Simulation summary

TlBi₂O₂Cl₅ (Cc)
functional: HSE06+D3
atomic volume: 21.9 Å³/atom

Zn-exchanged Ga-FER zeolite with 0 Ge
functional: the DFT code (rVV10)
binding energy of CO: 65.1 kJ/mol
binding energy of CO₂: 62.8 kJ/mol
density: 2.02 g cm⁻³
pore-limiting diameter (PLD): 3.4 Å

ThFe₂GeSi (I4mm)
functional: r2SCAN
atomic volume: 17.1 Å³/atom

K3Ir4Sn4 (I-43m), (310) surface
functional: r2SCAN+rVV10
surface energy: 1.07 J m-2

Gd₃Y₂Pt₂Sb (I4̄2m)
functional: PBE
atomic volume: 26.3 Å³/atom

Ca₂PbF₈ (C2/m)
functional: r2SCAN
atomic volume: 14.3 Å³/atom

AcPtSn (P2₁/c), (101̄)-oriented surface
functional: r2SCAN+rVV10
surface energy: 0.88 J m-2

TaWSi₄ (P6₂22), point defect Hᵢ
functional: r2SCAN
binding energy for single-H insertion: -1.31 eV
partial atomic volume of a single added H atom: 2.3 Å3
change in total cell magnetisation on addition of one hydrogen atom: 0.00 μB